## Co8 Cu3 Mg1 O16 [No. 21]
r²SCAN+U results
mass per unit volume: 6.02 g/cm^3
decomposition energy ΔEd (compound minus competing phases): 4 meV per atom

## P4 Sb2 Zn3 [No. 166]
r²SCAN+rVV10 results
calculated Eg: 0.00 eV